Computed values

oxygen vacancy (V_O) in the vicinity of the Si4O5N2/Si(001) interface, d = 2.8 Å from interface 1 into a-Si4O5N2, local coordination 2 × Si
functional: TASK
remark: one site in one model; one charge is only metastable; the same calculation in HSE06 missed its lab check
(+2/+1) charge transition level above the Si VBM: -0.71 eV

O_i in a-In-Zn-O (In:Zn = 1:2), charge 0, as a peroxide ion, with O bonded to Zn at 2.00 Å, Zn at 2.07 Å, In at 2.24 Å, and O bonded to In at 2.19 Å, In at 2.51 Å
functional: r2SCAN
remark: a learned potential made the glass
r(O–O): 1.500 angstrom
ω_max of the defect (harmonic, host fixed): 839 cm-1
mean Bader charge on those oxygen atoms: -0.72 e

O vacancy in a-InGaZnO4 (quench rate 3 K/ps), sample average, E_F set to the CBM, μ = ½E(O2)
functional: HSE06 (relaxed in HSE06)
remark: a learned potential made the glass; not checked against measurements
formation energy of the most stable site plus percolation barrier for migration, charge +2: 3.85 eV

bromellite (BeO), V_Be, charge state -2, free-carrier scattering neglected, defect concentration 1 × 10²⁰ cm⁻³, directionally averaged
functional: PBEsol (partly with r2SCAN force constants) + T-matrix and Boltzmann transport
remark: the same calculation in r2SCAN missed its lab check on dopants that give free carriers; the defect's scattering is probably a little low; a lower structure may have been missed; this charge state may not be the stable one
lattice thermal conductivity κ_L at 200 K: 294 W/mK
lattice thermal conductivity κ_L at 400 K: 147 W/mK
lattice thermal conductivity κ_L at 600 K: 102 W/mK

vacuum-separated ZrO2 (100) slab containing 6 cation planes and constructed from the non-centrosymmetric orthorhombic structure (space group Pca2_1), polar axis along c, 2 O replaced by NH on each surface per 26 Å² cell
functional: HSE06 on r2SCAN+rVV10 geometries
remark: not checked against measurements; sensitive to the arrangement of H; the k-mesh can miss a band edge
mean ionization potential (IP) of the top and bottom surfaces: 6.02 eV
electron affinity E_vac − E_C (avg. of both sides): 1.80 eV
calculated band gap E_g (counting any surface states): 4.2 eV

In2O3 with an amorphous structure, In atom (with a share of the trapped electrons; neighbours O at 2.16, 2.20, 2.27 and 2.33 Å; nearest metal In at 2.85 Å; 4.42 Å from the defect) at interstitial H (charge -1; as a hydroxyl; nearest metals In at 2.2 Å, In at 2.4 Å, In at 2.5 Å, In at 3.0 Å and In at 3.4 Å)
functional: HSE06 on r2SCAN geometries
remark: such values missed their lab check, which had only other elements; a learned potential made the glass; it may ionize in a larger cell; metals trap two of the electrons, and in HSE06 such forms are almost never as stable as charge +1
nuclear quadrupole interaction constant C_Q(¹¹⁵In): -218 MHz
EFG tensor asymmetry: 0.32

amorphous TiO2 with 4.1 OH per nm², reaction Hf(OiPr)4 → Hf(OiPr)3* + OiPr* (Hf(OiPr)4 = tetraisopropoxohafnium), 1.46 nm² cell, gas at 10 Pa
functional: transition-state theory on HSE06-D3(BJ)//r2SCAN+rVV10
remark: r2SCAN+rVV10 missed its lab check on sticking probabilities; a lower path may exist; one patch of a glass that a learned potential made
log k (base 10, k in s⁻¹) for the surface reaction from the adsorbed state at 250 °C: 8.2

a free-standing (-101) film of 8 cation layers cut from monoclinic (P21/c) HfO2, with 1 × (O replaced by NH) on each face per 35 Å² cell
functional: r2SCAN+rVV10
remark: not checked against measurements
γ_surf (mean of both faces, relative to the crystal and free NH3 and H2O at 0 K): 2.3 J/m^2
E_rel w.r.t. bulk monoclinic P21/c, NH3(g) and H2O(g) at 0 K: 619.3 meV per cation
surface functionalization energy per O replaced by NH (from the bare film, reactant NH3, byproduct H2O, negative if downhill): 0.948 eV